DFT results

Compound & Symmetry & Case & Theory & Remark & Result & measured \\
\hline
YScCSe (11-20) & P6$_3$mc & slab thickness = 7.2 Å & GGA-PBEsol & - & theoretical minimum direct band gap 1.049 eV & - \\
AuSb$_2$S$_2$ & P-1 & Ni substitutional on Au, 1 of 6 replaced & DFT-LDA & - & DOS near E$_F$ (about ±0.4 eV) 0.256 states/eV per atom & - \\
SrZnO$_2$ & P3$_1$21 & - & MACE-MPA-0+D3(BJ) (machine-learned potential) & without LO-TO splitting & highest-frequency Γ mode without LO–TO splitting 586 cm^-1 & - \\
Rb$_4$SbAsSn$_2$H$_2$ & Pm & - & r2SCAN meta-GGA & - & volume per atom 33.6 Å3/atom & - \\
Ca$_2$Ni$_4$InSi$_3$ & P-4m2 & neutral missing Ca atom, 30 atoms/cell & AM05 & - & DOS near E$_F$ (about ±0.4 eV) 0.592 states/eV per atom & - \\
lithium niobate-type MgTiO$_3$ & - & - & B1WC & - & theoretical largest spacing between adjacent energy levels near the Fermi level 4.940 eV; theoretical HOMO-LUMO energy gap ΔE$_{HL}$ 4.940 eV & MgTiO3 (R-3): band gap 3.7 eV (298 K) \\
Hg$_3$SeTe$_2$ (100) & I-4m2 & slab thickness = 6.8 Å & HSE03 & - & theoretical minimum direct band gap 1.096 eV & - \\
La2Fe3 & P-3m1 & (10-10) surface, 3.5 Å film & HISS & - & work function Φ 3.23 eV & - \\
GdAgCu$_4$ & F-43m & - & optPBE-vdW & - & DOS near E$_F$ (about ±0.4 eV) 0.519 states/eV per atom; spin polarization near the Fermi level -15.39 %; largest local magnetic moment (spin contribution) 6.806 Bohr magnetons & - \\
Sc$_6$As$_2$S (110) & C2/m & slab thickness = 10.6 Å & HSE06 hybrid DFT & doubtful: it includes the strain energy of another functional's geometry & surface energy 1.49 J/m² & - \\
Mg$_2$PN$_3$ & Cmc2$_1$ & Nb substitutional on Mg, 1 of 12 replaced & HSE06 hybrid DFT & doubtful: two programs disagree under PBEsol & largest local magnetic moment (spin contribution) 1.445 Bohr magnetons & - \\
BaSrSi (100) & Pnma & slab thickness = 12.6 Å & HISS+SOC & - & theoretical minimum direct band gap 0.475 eV & - \\